Simulation summary

| Formula | Case | Method | Remark | Highest local vibrational mode frequency of the defect (harmonic, frozen host) [1/cm] | Atoms-in-molecules (AIM) charge on that fluorine atom [e] |
|---|---|---|---|---|---|
| F occupying the oxygen site in a-InGaZnO₄ | charge -1, as a fluoride ion, with two electrons trapped near it, with F bonded to Ga at 1.86 Å, In at 2.42 Å | r2SCAN | a learned potential made the glass; in a larger cell the conduction band may take its electrons | 444 | -0.80 |